First-principles data

formula	symmetry	case	functional	result
manganese orthotitanate (Mn2TiO4)	Imma	-	r²SCAN+U	calculated least direct gap 0.95 eV
In2RuO6	I-42m	-	r²SCAN	calculated band gap 0.00 eV
SnGe2Sb	C2/m	-	r²SCAN+rVV10	formation energy 0.05 eV per atom
Be2PdBr6	P21/c	-	optB86b-vdW	calculated band gap 1.27 eV
LaYGa2O6	C2/c	-	r²SCAN	calculated least direct gap 3.87 eV
Ni3Ga2As	Pnma	(101) surface, no spin	GGA-PBEsol	surface energy 1.53 J/m²
Sr3Y2Fe2Nb2As2N6S	I4/mmm	-	r²SCAN	largest atomic moment 2.85 μB; magnetisation 0.00 T; lead of parallel spins over the best other order -340.8 meV per magnetic atom
Mn3GeC	Pm-3m	-	r²SCAN	largest atomic moment 3.00 μB; magnetisation 0.00 T; size of the spin polarisation at Fermi level 0.00 %; lead of parallel spins over the best other order -57 meV per magnetic atom